Calculated properties

Task: estimate the PBE result for GaAl5 (C2/m).
Answer: mean density of states in a window of roughly ±0.4 eV centred on E<sub>F</sub> 0.400 states/eV per atom

Q: What does rev-vdW-DF2 give for NbWSe2Te2 (P-6m2) (remark: doubtful)?
A: The mean density of states in a window of roughly ±0.4 eV centred on E<sub>F</sub> is 0.500 states/eV per atom.